r2SCAN on HSE06 geometries predicts that a pair made of substitutional Ge on the Si site and a N monovacancy in beta-Si3N4 (charge -2, spin 1/2, on the N site with 3 Si at a mean 1.74 Å, about Cs symmetry, nucleus: N with 3 Si at 1.73 to 1.74 Å, 3.52 Å from the atom with the most spin, mean of 2 alike) has a quadrupole coupling eQVzz/h of ¹⁴N of -2.21 MHz and a net spin on the atom (in its Voronoi cell) of 0.011 electrons.